DFT results

## Sn2Ag2C3 [R3m, no. 160]
PBE results
remark: doubtful: it includes the strain energy of another functional's geometry
E_form: 1.23 eV atom⁻¹

## GaIn3Se3S [P3m1, no. 156]
PBE0@PBE results
calculated electronic band gap: 1.72 eV

## Ru
PBE results
remark: without LO-TO splitting
highest-frequency Γ mode without LO–TO splitting: 253 1/cm

## ordered Sc0.5In0.5N [Pmn21, no. 31]
r2SCAN+D3(BJ) results
hole conductivity effective mass (directional harmonic mean): 1.083 m₀

## Y2ScAlO6 [P-6m2]
PBEsol0 results
calculated lowest direct band-gap energy E_dir: 5.561 eV

## K3NiV2O8 [P-3m1]
PBE+U results
E_form: -2.10 eV atom⁻¹

## Fe2LaBaO6 [Fm-3m, no. 225], spins ferromagnetic
RPBE results
average DOS within approximately ±0.2 eV of the Fermi level: 0.334 states/eV per atom
spin polarization ratio near the Fermi energy: -37.27 %
largest local spin magnetic moment μ_spin: 3.061 Bohr magnetons

## Ti6HfC2N5 [R3m, no. 160]
MACE-MPA-0 (machine-learned potential) results
VRH shear modulus G: 174.9 GPa
Hill-averaged Young's modulus: 430.9 GPa
single-crystal elastic constant C11: 489.5 GPa
single-crystal elastic constant C12: 136.8 GPa
single-crystal elastic constant C13: 169.9 GPa
single-crystal elastic constant C33: 476.0 GPa